Calculated properties

- Hf4S4TeSe3 in Cm, #8: PBE+D3(BJ) excess enthalpy over a mechanical mixture of P21/m HfSSe and P21/m HfSTe 4.629 meV/atom